{"formula": "c-elemental silicon", "case": "Pd_{Si}, net spin 0 μB at charge 0 and 1 μB at charge -1", "xc": "r2SCAN meta-GGA", "remark": "the spin is unsure; the carrier changes its orbital on the way; such barriers missed their lab check, and real ones can be far lower", "Marcus capture barrier (electron capture at charge 0) [eV]": 0.00}
{"formula": "LaIr2Si2", "sg": "I4/mmm", "case": "r2SCAN structure", "xc": "r²SCAN + Boltzmann transport with a constant mean free path", "remark": "this method missed its lab check; so anisotropic that a polycrystal's value can lie far from the mean", "ordinary weak-field Hall coefficient at 295 K (negative if electron-like) (field along a) [×10⁻¹⁰ m³/C]": 4.27, "ordinary weak-field Hall coefficient at 295 K (negative if electron-like) (field along c) [×10⁻¹⁰ m³/C]": 0.311, "ordinary weak-field Hall coefficient at 295 K (negative if electron-like) (averaged over directions) [×10⁻¹⁰ m³/C]": 2.95}